subsurface interstitial H under the Ru/Si-terminated CsCl-type RuSi(110) surface, H coverage 9.6 atoms/nm² (7 per cell), most weakly bound atom at its most stable subsurface site within 2.15 Å of the surface, the rest staying adsorbed | RPBE on rescaled rev-vdW-DF2 geometries (remark: the same calculation in rev-vdW-DF2 missed its lab check on pure metals) | E<sub>rel</sub> with respect to H_ads 1.21 eV
subsurface interstitial H under the Ni-terminated δ-Ni2Si(100) surface, axes b < a < c, 1.9 H atoms/nm², most stable site up to 2.15 Å deep | RPBE on rescaled rev-vdW-DF2 geometries (remark: the same calculation in rev-vdW-DF2 missed its lab check on pure metals) | E<sub>rel</sub> with respect to H_ads 0.87 eV
subsurface interstitial H under the Ni/Si-terminated NiSi(111) surface, axes b < a < c, the most weakly bound atom of an adsorbed layer of 10.4 H atoms/nm² (8 per cell), with the others left on the surface, most stable site 2.15 to 4.3 Å deep | rev-vdW-DF2 (remark: this method missed its lab check on pure metals; reference state: metastable, as a structure with two adatoms bonded lies lower) | E<sub>rel</sub> with respect to H_ads 0.91 eV
H incorporated interstitially just under the mixed Co–Si termination of CoSi(100), hydrogen overlayer of 10.3 atoms/nm² (8 per cell), most loosely bound atom at its most stable interstitial site 2.15–4.3 Å deep, others left adsorbed | RPBE on rescaled rev-vdW-DF2 geometries (remark: the same calculation in rev-vdW-DF2 missed its lab check on pure metals; metastable, as a structure with two adatoms bonded lies lower; reference state: metastable, as a structure with two adatoms bonded lies lower) | E<sub>rel</sub> with respect to H_ads 1.05 eV
subsurface interstitial H under the Ir(111) surface, the most weakly bound atom of an adsorbed layer of 10.3 H atoms/nm² (6 per cell), with the others left on the surface, most stable site up to 2.15 Å deep | BEEF-vdW on rescaled rev-vdW-DF2 geometries (remark: the same calculation in rev-vdW-DF2 missed its lab check on pure metals; metastable, as a structure with another adatom moved lies lower) | E<sub>rel</sub> with respect to H_ads 1.37 eV